According to CCSD(T)//ωB97X-D3(BJ), the gas-phase reaction WF6 + CH3CH2OH → W(CH3CH2O)F5 + HF (remark: the same calculation in ωB97M-V missed its lab check on activation energies; its basis overbinds saddles with such heavy atoms, so the barrier is probably too low) has a H(TS) − H(separated reactants) at 298 K on the singlet (S = 0) surface of 44.7 kJ/mol.

At the PW6B95-D3(BJ)//ωB97X-D3(BJ) level, the gas-phase reaction Ru(CH3O)F4 + CH3OH → Ru(CH3O)2F3 + HF (remark: the same calculation in ωB97M-V missed its lab check on activation energies; spin-contaminated) shows an enthalpy of the doublet transition state relative to the separated reactants at 298 K of -22.9 kJ/mol.

According to PBE0-D3(BJ)//ωB97X-D3(BJ), the gas-phase reaction SiHCl3 + HBr → SiBrCl3 + H2 (remark: the same calculation in ωB97M-V missed its lab check on activation energies) has a H(TS) − H(separated reactants) at 298 K on the singlet (S = 0) surface of 155.8 kJ/mol.

At the PW6B95-D3(BJ)//ωB97X-D3(BJ) level, the gas-phase ligand exchange Cu(iPr-amd) + SiH2Cl2 → CuH + SiHCl2N(C(CH3)(NCH(CH3)2))(CH(CH3)2) (iPr-amd: N,N'-diisopropylacetamidinate) (remark: not checked against measurements) shows a H(TS) − H(separated reactants) at 298 K on the singlet (S = 0) surface of -10.0 kJ/mol.

At the PW6B95-D3(BJ)//ωB97X-D3(BJ) level, gas-phase ligand exchange between TiBr4 and GeH4 to form TiHBr3 and GeH3Br (remark: not checked against measurements) shows a H(TS) − H(separated reactants) at 298 K on the singlet (S = 0) surface of 128.3 kJ/mol.

At the PW6B95-D3(BJ)//ωB97X-D3(BJ) level, the gas-phase reaction WOF4 + CH3CH2OH → WO(CH3CH2O)F3 + HF (remark: the same calculation in ωB97M-V missed its lab check on activation energies) shows a H(TS) − H(separated reactants) at 298 K on the singlet (S = 0) surface of -3.5 kJ/mol.

At the ωB97M-V//ωB97X-D3(BJ) level, the gas-phase oxidative addition Ru(Me-amd)2(CO) + Si2H6 → Ru(Me-amd)2(SiH3)2(CO) (Me-amd: N,N'-dimethylacetamidinate) (remark: this method missed its lab check on activation energies) shows a H(TS) − H(separated reactants) at 298 K on the singlet (S = 0) surface of -24.1 kJ/mol.

According to PBE0-D3(BJ)//ωB97X-D3(BJ), gas-phase ligand exchange between SiH2I2 and BCl3 to form SiHClI2 and BHCl2 (remark: not checked against measurements) has a H(TS) − H(separated reactants) at 298 K on the singlet (S = 0) surface of 74.8 kJ/mol.

According to PBE0-D3(BJ)//ωB97X-D3(BJ), the gas-phase reaction of RuF5 with HN(CH3)2 to form Ru(N(CH3)2)F4 by proton transfer and HF elimination (remark: the same calculation in ωB97M-V missed its lab check on activation energies) has an enthalpy of activation at 298 K relative to the separated reactants on the quartet path of -108.2 kJ/mol.

At the PW6B95-D3(BJ)//ωB97X-D3(BJ) level, the gas-phase reaction Ti(OH)2Cl2 + H2O → Ti(OH)3Cl + HCl (remark: the same calculation in ωB97M-V missed its lab check on activation energies) shows a H(TS) − H(separated reactants) at 298 K on the singlet (S = 0) surface of 28.8 kJ/mol.

According to PW6B95-D3(BJ)//ωB97X-D3(BJ), the gas-phase ligand exchange Si(CH3)4 + SiH3N(CH3)2 → Si(CH3)3(N(CH3)2) + SiH3CH3 (remark: not checked against measurements) has a H(TS) − H(separated reactants) at 298 K on the singlet (S = 0) surface of 202.9 kJ/mol.

At the r2SCAN-D4//ωB97X-D3(BJ) level, the gas-phase reaction TaH2(CH3O)3 + H2 → TaH3(CH3O)2 + CH3OH (remark: the same calculation in ωB97M-V missed its lab check on activation energies; the saddle lies below the separated products) shows a H(TS) − H(separated reactants) at 298 K on the singlet (S = 0) surface of 107.0 kJ/mol.

At the r2SCAN-D4//ωB97X-D3(BJ) level, the gas-phase protolysis SiF2(NH2)2 + NH3 → SiF(NH2)3 + HF (remark: the same calculation in ωB97M-V missed its lab check on activation energies; the saddle lies below the separated products) shows a H(TS) − H(separated reactants) at 298 K on the singlet (S = 0) surface of 68.7 kJ/mol.

According to r2SCAN-D4//ωB97X-D3(BJ), the gas-phase reaction SiH3CH3 + H2 → SiH4 + CH4 (remark: the same calculation in ωB97M-V missed its lab check on activation energies) has a H(TS) − H(separated reactants) at 298 K on the singlet (S = 0) surface of 286.8 kJ/mol.

According to r2SCAN-D4//ωB97X-D3(BJ), the gas-phase protolysis MgCp2 + HCl → MgCpCl + CpH (remark: the same calculation in ωB97M-V missed its lab check on activation energies; a lower saddle may exist) has a H(TS) − H(separated reactants) at 298 K on the singlet (S = 0) surface of 10.3 kJ/mol.

According to ωB97M-V//ωB97X-D3(BJ), the gas-phase reaction Ru(C2H5)Cp(CO)2 + Si(OH)(NH2)3 → Ru(OSi(NH2)3)Cp(CO)2 + C2H6 (second reactant: a molecular model of a silanol on nitride; surface modeled: silicon nitride) (remark: not checked against measurements; another of the model's groups binds in the highest saddle, which may lie too low) has a H(TS) − H(separated reactants) at 298 K on the singlet (S = 0) surface of 153.3 kJ/mol.

According to PBE0-D3(BJ)//ωB97X-D3(BJ), the gas-phase ligand exchange Hf(N(CH3)2)4 + SiCl4 → Hf(N(CH3)2)3Cl + SiCl3N(CH3)2 (remark: not checked against measurements; a far lower saddle may exist) has a H(TS) − H(separated reactants) at 298 K on the singlet (S = 0) surface of -49.8 kJ/mol.

According to CCSD(T)//ωB97X-D3(BJ), the gas-phase silylation reaction SiH2I2 + SiHCl3 → SiH2ISiCl3 + HI (remark: not checked against measurements; its basis overbinds saddles with such heavy atoms, so the barrier is probably too low) has a H(TS) − H(separated reactants) at 298 K on the singlet (S = 0) surface of 238.2 kJ/mol.

At the ωB97M-V//ωB97X-D3(BJ) level, the gas-phase protolysis SiHCl3 + PH3 → PH2SiHCl2 + HCl (remark: this method missed its lab check on activation energies) shows a H(TS) − H(separated reactants) at 298 K on the singlet (S = 0) surface of 171.1 kJ/mol.

According to r2SCAN-D4//ωB97X-D3(BJ), the addition reaction VOCl3 + HI → V(OH)Cl3I in the gas phase (remark: not checked against measurements) has a H(TS) − H(separated reactants) at 298 K on the singlet (S = 0) surface of 71.2 kJ/mol.

According to ωB97M-V//ωB97X-D3(BJ), the gas-phase abstraction Ir(cod)Cp + OH → Ir(cyclo[CH2CH2CHCHCH2CHCHCH])Cp + H2O (cod: 1,5-cyclooctadiene) (remark: this method missed its lab check on activation energies) has an enthalpy of the doublet transition state relative to the separated reactants at 298 K of -19.7 kJ/mol.

At the PW6B95-D3(BJ)//ωB97X-D3(BJ) level, the gas-phase reaction Hf(MeCp)2(CH3)2 + cyclo[NHSiH2NHSiH2] → Hf(NHSiH2NHSiH2CH3)(MeCp)2(CH3) (second reactant: a molecular model of a silazane ring of two Si; surface modeled: silicon nitride) (remark: not checked against measurements; a structure keeps a stray imaginary mode) shows a H(TS) − H(separated reactants) at 298 K on the singlet (S = 0) surface of 29.5 kJ/mol.

According to CCSD(T)//ωB97X-D3(BJ), the gas-phase protolysis Ti(NH2)Cl3 + NH3 → Ti(NH2)2Cl2 + HCl (remark: the same calculation in ωB97M-V missed its lab check on activation energies; the saddle lies below the separated products; its basis overbinds saddles with such heavy atoms, so the barrier is probably too low) has a H(TS) − H(separated reactants) at 298 K on the singlet (S = 0) surface of 60.7 kJ/mol.

At the CCSD(T)//ωB97X-D3(BJ) (ωB97X-V for some structures) level, vapor-phase SiF2 insertion into a bond of RuOF4 producing RuO(SiF3)F3 (remark: the same calculation in ωB97M-V missed its lab check on activation energies; its basis overbinds saddles with such heavy atoms, so the barrier is probably too low) shows a H(TS) − H(separated reactants) at 298 K on the singlet (S = 0) surface of -5.3 kJ/mol.

At the r2SCAN-D4//ωB97X-D3(BJ) level, the gas-phase ligand exchange MoHCp(CO)3 + SiH3N(CH3)2 → Mo(N(CH3)2)Cp(CO)3 + SiH4 (remark: not checked against measurements; part of the path wasn't followed, so the barrier may be higher) shows a H(TS) − H(separated reactants) at 298 K on the singlet (S = 0) surface of 222.3 kJ/mol.

At the ωB97M-V//ωB97X-D3(BJ) level, the gas-phase ligand exchange SiHCl(CH3)2 + SiH4 → SiH2ClCH3 + SiH3CH3 (remark: not checked against measurements) shows a H(TS) − H(separated reactants) at 298 K on the singlet (S = 0) surface of 271.7 kJ/mol.

At the PBE0-D3(BJ)//ωB97X-D3(BJ) level, gas-phase ligand exchange between SiH2I2 and SiH(CH3)3 to form SiH3I and SiI(CH3)3 (remark: not checked against measurements; part of the path wasn't followed, so the barrier may be higher) shows a H(TS) − H(separated reactants) at 298 K on the singlet (S = 0) surface of 119.6 kJ/mol.

At the CCSD(T)//ωB97X-D3(BJ) level, the gas-phase ligand exchange WH3Cl3 + SiH4 → WH4Cl2 + SiH3Cl (remark: not checked against measurements; its basis overbinds saddles with such heavy atoms, so the barrier is probably too low) shows a H(TS) − H(separated reactants) at 298 K on the singlet (S = 0) surface of 63.2 kJ/mol.

According to r2SCAN-D4//ωB97X-D3(BJ), the reaction Ta(CH3)3Cl2(g) + SiH3N(CH3)2(g) → Ta(N(CH3)2)(CH3)3Cl(g) + SiH3Cl(g) (ligand exchange) (remark: not checked against measurements) has a H(TS) − H(separated reactants) at 298 K on the singlet (S = 0) surface of 72.7 kJ/mol.

According to r2SCAN-D4//ωB97X-D3(BJ), the gas-phase oxidative addition of H2O to Ir(Me-amd)(CO)2 to give IrH(Me-amd)(OH)(CO)2 (Me-amd: N,N'-dimethylacetamidinate) (remark: the same calculation in ωB97M-V missed its lab check on activation energies) has a H(TS) − H(separated reactants) at 298 K on the singlet (S = 0) surface of 127.5 kJ/mol.

According to PBE0-D3(BJ)//ωB97X-D3(BJ), the gas-phase reaction Ti(OH)3Br + H2O → Ti(OH)4 + HBr (remark: the same calculation in ωB97M-V missed its lab check on activation energies; the saddle lies below the separated products) has a H(TS) − H(separated reactants) at 298 K on the singlet (S = 0) surface of 9.3 kJ/mol.

According to PW6B95-D3(BJ)//ωB97X-D3(BJ), the gas-phase protolysis Ta(CH3)2Cl3 + HCl → Ta(CH3)Cl4 + CH4 (remark: the same calculation in ωB97M-V missed its lab check on activation energies) has a H(TS) − H(separated reactants) at 298 K on the singlet (S = 0) surface of 26.2 kJ/mol.